DFT results

Task: estimate the MACE-MPA-0 (machine-learned potential) result for TiW₂Ga₃ (Cmmm) (remark: without LO-TO splitting).
Answer: highest phonon wavenumber at q = 0 (without LO–TO splitting) 294 cm-1

As measured, Ar (fcc, Fm-3m) at ambient pressure has a band gap of 14.2 eV.
Q: What does r²SCAN+D3(BJ) give for face-centered cubic Ar (pressurized to 2 GPa)?
A: The theoretical bandgap energy is 9.9 eV.

Task: estimate the MACE-MPA-0 (machine-learned potential) result for V₅CoGe₂ (P4̄m2).
Answer: volume 13 Å3/atom

Task: estimate the PET-OMat-S (machine-learned potential) result for V₂MoSn (Ama2) (biaxially strained by +1.5% in the (010) plane).
Answer: total energy per atom referenced to zero strain 5.386 meV/atom and half-trace of the in-plane stress tensor (compression negative) 3.706 GPa

Q: What does DD-PBE0 give for CdBH₅ (C2/c) (biaxially strained by -0.5% in the (001) plane)?
A: The theoretical direct band gap is 4.356 eV.

Q: What does DFT (LDA) give for Rb₃PoF (Pm3̄m)?
A: The orientationally averaged effective hole mass (harmonic average) is 0.465 m_e, the polycrystalline shear modulus in the Voigt-Reuss-Hill approximation is 14.92 GPa, the Hill-averaged Young's modulus is 37.46 GPa, the stiffness matrix element C11 is 49.74 GPa and the stiffness matrix element C12 is 13.34 GPa.

Q: What does rev-vdW-DF2 give for Sn₃S₃Se₂Te (P3m1) (biaxially strained by +0.8% in the (0001) plane) (remark: doubtful: the average over energy may be far from the value at the Fermi level itself, and can even change the other way)?
A: The electronic density of states near the Fermi level (within about 0.2 eV) is 0.184 states/eV per atom.

Task: estimate the DFT-PBEsol result for Na₂CuSbS₄ (Amm2) (biaxially strained by +1.5% in the (001) plane).
Answer: volume 25 Å3/atom

Q: What does r²SCAN+SOC give for V6CSb (R-3)?
A: The electronic density of states near the Fermi level (within about 0.2 eV) is 0.890 states/eV per atom.

Task: estimate the DFT-HSE06 result for Li₁₄Mn₂O₉ (P3̄) (biaxially strained by +1% in the (0001) plane).
Answer: a-axis lattice constant 5.856 angstrom, length of lattice vector c 7.920 angstrom, volumetric mass density 2.478 g cm⁻³, avg. NN distance rNN 1.898 angstrom, shortest O nearest-neighbour distance 1.868 angstrom and maximum first-shell O–neighbour separation r_max 2.195 angstrom

Q: What does DFT-r2SCAN give for Ga2Al2NSb3 (Cm)?
A: The mean Sb-site bond distance (CN = 4) is 2.639 angstrom.

Q: What does PET-MAD-S 1.6 (machine-learned potential) give for SnSi4C5 (P3m1)?
A: The bulk modulus is 195 GPa.

Q: What does DFT-PBEsol give for Nb₂TiN₃ (Immm) (biaxially strained by -3% in the (100) plane)?
A: The volume is 10 Å3/atom.

Task: estimate the DFT-PBEsol result for CdTaNi2 (P4/mmm).
Answer: volume 15 Å3/atom

Q: What does DFT-HSE06 give for Nb₅CN₄ (R3̄m) (pressurized to 10 GPa)?
A: The theoretical bandgap energy is 0.0 eV.

Q: What does DFT-PBEsol give for K₂Hg₂STeSe (Cm)?
A: The volumetric mass density is 5.441 g cm⁻³, the avg. NN distance rNN is 2.744 angstrom, the lattice parameter b is 4.444 angstrom, the length of lattice vector c is 8.189 angstrom, the β (conventional cell) is 123.6 ° and the mean Hg-site bond distance (CN = 4) is 2.738 angstrom.